clean (010) face of orthorhombic NiSi (Pnma, shortest axis b), Hf atom (bonded to 4 Cl, and to 2 Ni and Si of the surface) of intact adsorbed HfCl4, adsorption density 0.89 nm⁻² / PBEsol ΔSCF on r2SCAN+rVV10 geometries (remark: its lab check passed, but had no case like this; the thin slab distorts; the surface is metastable, as it has a lower form; its calibration, in a metal, may not carry over; less sure for a transition metal in a compound) / core-level Hf 4f7/2 binding energy (from the Fermi level, calibrated to one measured line): 16.03 eV
amorphous InGaZnO4 with 6.9 OH per nm², surface O atom (bonded to H, and to C of the adsorbate; 1.3 Å above the adsorbate-free surface's top heavy atom) beside reacted CO (turned into CHO2 (with OH from the slab, on In and Zn)), coverage 0.86 per nm² / r2SCAN ΔSCF on r2SCAN+rVV10 geometries (remark: its lab check passed, but had no case like this; one small patch, and a learned potential made the glass; the surface is metastable, as it has a lower form; other products may be lower) / core-level O 1s binding energy (from the vacuum level of the adsorbate-free surface, calibrated to one measured line): 539.06 eV / core-level O 1s binding-energy shift (relative to the substrate's own line): 4.51 eV / initial-state part of the O 1s shift (relative to the substrate's own line): 2.73 eV / final-state (screening) part of the O 1s shift (relative to the substrate's own line): 1.78 eV
C on Si's site near the interface of nitrided SiO2 on 4H-SiC(11-20), in 4H-SiC, 3.7 Å from interface 2, site coordinated by 4 C / HSE06 (remark: one site in one model; one charge is only metastable; this method missed its lab check; includes rebonding) / vertical level above valence band of 4H-SiC (charge -1 to 0): 2.05 eV / relaxation energy after the vertical transition (charge -1 to 0): 1.26 eV / mass-weighted displacement ΔQ between the charge states (0/-1): 4.3 amu^½ Å
amorphous multicomponent oxide with In, Ga and Zn cations in a mole ratio of 2:2:1, O atom (bonded to 3 In and 1 Ga; 2.67 Å from the defect) at interstitial H (charge -1; as H on metal; nearest metals In at 1.8 Å, In at 2.1 Å, Ga at 3.3 Å, Zn at 3.4 Å and In at 3.6 Å) / HSE06 on r2SCAN geometries (remark: such values missed their lab check; a learned potential made the glass; usually not the lowest form at this charge; the sign means little, as η is near 1) / quadrupole coupling C_Q of ¹⁷O: 2.14 MHz
monoclinic HfO2, Mg(Hf), charge -1, spin 1/2, about C1 symmetry, nucleus: Hf with 7 O at 2.04 to 2.23 Å, 2.23 Å from the atom with the most spin / PBEsol on HSE06 geometries (remark: this charge is never the stable one) / net spin on the atom (in its Voronoi cell): -0.010 electrons
TaSi2 in P6222, exactly stoichiometric / r2SCAN + transition-state theory with r2SCAN vibrations (remark: this method missed its lab check on diffusion in compounds; a lower path may exist) / Arrhenius activation energy at 300 °C of the net-transport (not tracer) diffusivity of whole formula units (along c): 5.62 eV / log10 of the net-transport (not tracer) diffusivity of whole formula units in cm²/s at 100 °C (along c): -76.0 / log10 of the net-transport (not tracer) diffusivity of whole formula units in cm²/s at 300 °C (along c): -49.5 / log10 of the net-transport (not tracer) diffusivity of whole formula units in cm²/s at 400 °C (along c): -42.1 / prefactor of the net-transport (not tracer) diffusivity of whole formula units (along c): 0.9 cm²/s / activation volume of the net-transport (not tracer) diffusivity of whole formula units (along c): 1.22 atomic volumes
one F atom on free-standing monolayer 1H-MoS2 with O in place of one S of the upper face / RPBE-D3(0) on r2SCAN+rVV10 geometries (remark: r2SCAN+rVV10 missed the one such barrier measured; partly strain, at r2SCAN+rVV10's lattice constant) / energy relative to the free atom (at the transition state for passing through): 2.01 eV / energy relative to ½ F2 (at the transition state for passing through): 2.99 eV
vacuum-separated ZrO2 (100) slab containing 6 cation planes and constructed from the antipolar orthorhombic structure (space group Pbca), hkl for a 10.1 × 5.3 × 5.1 Å cell, surface substitution of 1 × (2 N for 3 O) per 27 Å² cell per side / HSE06 on r2SCAN+rVV10 geometries (remark: not checked against measurements; the k-mesh can miss a band edge) / ionisation energy (mean of both faces): 5.75 eV / electron affinity (mean of both faces): 2.31 eV / calculated band gap (counting any surface states): 3.43 eV
pseudomorphic Cu/Re(0001) / r2SCAN+rVV10 (remark: this method missed its lab check on wetting) / energy per atom to add monolayer 1 from the unstrained bulk metal (negative if it wets): -0.08 eV / energy per atom to add monolayer 2 from the unstrained bulk metal: 0.00 eV / energy per atom to add monolayer 3 from the unstrained bulk metal: 0.13 eV / change in surface energy from the first monolayer, against the bulk metal: -0.20 J/m² / binding energy per atom of the first monolayer against free atoms (positive if bound): 4.22 eV / energy per atom to bury the first monolayer under the substrate's top layer: 1.09 eV
zinc-blende AlAs in F-43m, V(As), lowest-energy configuration for each charge state / r2SCAN (remark: not checked against measurements) / relaxation volume (charge +1, Fermi level at the valence band top): -10.9 Å³ / relaxation volume (charge +1, Fermi level at the conduction band bottom): -14.1 Å³ / slope of the formation energy with tensile biaxial strain in the (001) plane (charge +1, Fermi level at the valence band top): 54 meV/% / slope of the formation energy with tensile strain under uniaxial stress along [110] (charge +1, Fermi level at the valence band top): 27 meV/%
Mo in Im-3m, aluminum impurity atoms dissolved / r2SCAN (remark: this method missed its lab check on differences between solutes) / equilibrium activation energy of diffusion by vacancies, from its most stable site: 4.52 eV
atomic C on the stepped Ir(211) surface, C at 1.4 at./nm², strongest binding site / rev-vdW-DF2 / height of C above the clean surface's top atoms: 0.79 Å / distance from C to the nearest Ir: 1.93 Å / Bader charge of C: -0.44 e
fragmentation of adsorbed Ru(C2H5)Cl3 into RuCl3 and C2H5 adspecies on Al-terminated RuAl(100) / harmonic transition-state theory on rev-vdW-DF2 (remark: this method missed its lab check on barriers; a bond is so stretched that an adsorbate may be little more than its pieces) / log10 of the backward rate constant in s⁻¹ (300 °C, per site at unit coverages): 3.3
gaseous CHBr, name: bromomethylene / binary-encounter-Bethe (BEB) theory on Hartree-Fock orbitals with an ωB97M-V threshold (remark: not checked against measurements; a ground state's spin is unsure) / electron-impact ionization rate coefficient (Maxwellian electrons, kT = 2 eV): 2.1e-16 m³/s / electron-impact ionization rate coefficient (Maxwellian electrons, kT = 3 eV): 1.6e-15 m³/s / electron-impact ionization rate coefficient (Maxwellian electrons, kT = 5 eV): 1e-14 m³/s / electron-impact ionization rate coefficient (Maxwellian electrons, kT = 10 eV): 4.9e-14 m³/s
AlCl/IrAl(110) with mixed Al/Ir termination / r2SCAN+rVV10//rev-vdW-DF2 (remark: the same calculation in rev-vdW-DF2 missed its lab check) / adsorption energy (negative if bound): -3.93 eV / formation energy (against Al(s), HCl(g) and H2(g)): -3.16 eV
Cu in Fm-3m, suspended (110)-oriented film, 5.06 nm in thickness,, 40-layer slab / r2SCAN / relaxed interlayer spacing (layers 1 and 2 from the top): 1.141 Å / relaxed interlayer spacing (layers 2 and 3 from the top): 1.316 Å / relaxed interlayer spacing (layers 3 and 4 from the top): 1.254 Å
layered hexagonal (held flat) AlN with Zn on 16.7% of the cation sites and Hf on 16.7% of the cation sites, stress-free, one quasi-random Al32Zn8Hf8N48 cell / LDA (remark: not checked against measurements) / lattice constant a: 3.366 Å / lattice constant c: 4.291 Å
excess Al atom in borophosphosilicate glass with B/Si = 3/14 and P/Si = 2/14, q = 0, mean over supercells / r2SCAN (remark: the glass is a bond-switching model; charge or spin leaves the guest in some cells; a saddle is unconfirmed) / Bader charge of Al (at the transition state of migration): 1.58 e / net spin moment (at the transition state of migration): 1 μB / distance from Al to its nearest atom (at the transition state of migration): 1.90 Å / strain energy of the glass (at the transition state of migration): 6.25 eV
anatase TiO2 with 2 La for Ti and 1 O vacancy in 24 formula units, lowest arrangement found, stress-free, space group Pmm2, the ideal anatase cell's axes a ≤ b / r2SCAN+rVV10 (remark: not checked against measurements; the anatase cell is partly reconstructed; an anion lies between two sites, so this means little; its symmetry isn't settled; includes local shifts around the defects) / mean polar displacement of Ti along a: 0.000 Å / mean polar displacement of Ti along b: 0.000 Å / mean polar displacement of Ti along c: 0.023 Å
breaking of the Hf-O bond in a cluster model of HfO2, Hf(OH)3-OHf(OH)3, on reaction with HCl in the aqueous phase, 3 extra explicit H2O, [preassociated etchant] = 1 M, via initial coordination of the entering group to the metal / r2SCAN-D4/SMD//B3LYP-D4 (remark: this method missed its lab check; the change with temperature is unreliable; the metal has fewer neighbors than in many solids, so may react far more easily than its film; the metal may hold too few waters; ωB97M-V's barriers on metals are below measured ones; forms with a further bridge, which can be much lower, were left out) / log10 of the Eyring rate per bond in s⁻¹ (80 °C, 1 mol/L of preassociated etchant): 5.4
gas-phase ion-pair formation e⁻ + AlEt2 → AlEt⁺ + C2H5⁻ + e⁻ / B2GP-PLYP-D3(BJ)//ωB97X-D3(BJ) (remark: not checked against measurements) / thermochemical threshold energy at 0 K: 9.37 eV
reaction Ni(iPr-amd)2* → Ni(CH3CH(CH2)NC(CH3)NCH(CH3)CH3)(iPr-amd)* + H* on Al/Ni-terminated NiAl(110) precovered with 8.5 H per nm², 1.64 nm² cell, iPr-amd: N,N'-diisopropylacetamidinate / harmonic transition-state theory on r2SCAN+rVV10//rev-vdW-DF2 (remark: the same calculation in rev-vdW-DF2 missed its lab check on clean surfaces' barriers; may be too fast, as any rise to the separated fragments isn't counted) / log10 of the forward rate constant in s⁻¹ (200 °C): 2.3 / log10 of the forward rate constant in s⁻¹ (300 °C): 4.3 / log10 of the forward rate constant in s⁻¹ (400 °C): 5.8
surface reaction NH(ads) → H(ads) + N(ads) on Al/Rh-terminated RhAl(110) / rev-vdW-DF2 (remark: not checked against measurements) / reaction energy (each species adsorbed separately): 0.63 eV
vacant O site in amorphous In–Ga–Zn oxide (In:Ga:Zn = 1:2:1) / HSE06 (remark: a learned potential made the glass; not checked against measurements; the RPA puts such levels lower in energy) / standard deviation over sites of the transition level (+2/0): 0.36 eV / standard deviation over sites of the transition level (+2/0, after any downhill hop at each charge): 0.37 eV / standard deviation over sites of the transition level (+2/0, with both charges kept at one site): 0.33 eV
bare W(110), reaction C2H5O* → C2H5* + O* at a full inhibitor layer of ethanol (bound by EtOH → C2H5O* + ½ H2; 6.7 per nm²), 1.48 nm² cell / transition-state theory on optB88-vdW//r2SCAN+rVV10 (remark: r2SCAN+rVV10 missed its lab check on layers' densities and losses; a lower path may exist) / Arrhenius activation energy of the forward reaction (250 °C): 0.77 eV / log10 of the rate constant of the forward reaction in s⁻¹ (250 °C): 6.0
amorphous In-Zn oxide (In:Zn = 1:5), O atom (neighbours Zn at 1.89 Å (which has 3 O), Zn at 1.91 Å (4 O), In at 2.03 Å (4 O); 3.22 Å from the defect) at an O vacancy (charge +1; the missing O was bonded to 1 In and 3 Zn; nearest metals Zn at 1.3 Å, Zn at 1.7 Å, Zn at 2.3 Å, In at 2.6 Å and Zn at 3.3 Å) / LAK on r2SCAN geometries (remark: a learned potential made the glass; it may ionize in a larger cell; this form is never the stable one in HSE06) / net s spin on the atom (in its PAW sphere): 0.002 electrons / net p spin on the atom (in its PAW sphere): 0.040 electrons
amorphous In-Ga mixed oxide with a molar In-to-Ga ratio of 1:1, Ga atom (neighbours O at 1.84, 1.86, 1.91 and 1.93 Å; nearest metal Ga at 3.23 Å; 4.41 Å from the defect) at an O vacancy (charge +1; the missing O was bonded to 3 In and 1 Ga; nearest metals Ga at 1.8 Å, In at 2.3 Å, In at 2.6 Å, In at 2.7 Å and Ga at 3.6 Å) / LAK on r2SCAN geometries (remark: not checked against measurements; a learned potential made the glass; the isotropic part lacks core polarization; this form is never the stable one in HSE06) / isotropic ⁶⁹Ga hyperfine coupling: 90.0 MHz / principal ⁶⁹Ga hyperfine value (smallest in size): 86.0 MHz / principal ⁶⁹Ga hyperfine value (middle in size): 86.0 MHz / principal ⁶⁹Ga hyperfine value (largest in size): 98.0 MHz
zinc blende AlN with Zn on 16.7% of the cation sites and Si on 16.7% of the cation sites, stress-free, one quasi-random Al32Zn8Si8N48 cell / r2SCAN (remark: not checked against measurements) / energy relative to the wurtzite phase: 0.1 meV per formula unit
Al in Fm-3m, (557) surface, unreconstructed, vicinal to (111) / r2SCAN+rVV10 on rescaled PBEsol geometries (remark: not checked against measurements) / work function: 4.22 eV [experiment: Al (Fm-3m): work function = 4.24 eV (298 K, contact potential difference)]
Si–N bond-breaking reaction of Si(NHSiH3)2(OH)-NHSiH3 (a cluster representing silicon nitride) with HF and HCl in water, 3 extra explicit H2O, [preassociated etchant] = 1 M, associative alternative to the lowest-energy path found / ωB97M-V/C-PCM//B3LYP-D4 (remark: this method missed its lab check; ωB97M-V's Si-N barriers are far below those from measured etch rates) / Gibbs energy barrier at 25 °C (largest rise from the reactants or any minimum reached first): 29.6 kJ/mol
thermal ALD of Ru on Ru(10-15) from Ru(CH2CHCHCH2)(PhEt), then O3, then H2, doses: 10 Pa for 2 s then 100 Pa for 10 s then 100 Pa for 10 s, with 5 s purges, PhEt: ethylbenzene / a mean-field microkinetic model on optB88-vdW//rev-vdW-DF2 (worse than guessing on published processes) (remark: this model missed its lab check; every site acts as a step edge in the model; the precursor already loosens a ligand as it lands; the model has no sink for the precursor's carbon, so any that stays limits growth; no sign that the precursor is stable; near this end, growth that counts as self-limited may still rise with the dose) / highest temperature of the ALD window (scanned from 50 to 400 °C): 400 °C
sphalerite-structure AlN:Lu (41.7 at.% of cations), fully relaxed Al28Lu20N48 supercell, one special quasi-random structure / r2SCAN+rVV10 (remark: not checked against measurements) / lattice constant a: 4.665 Å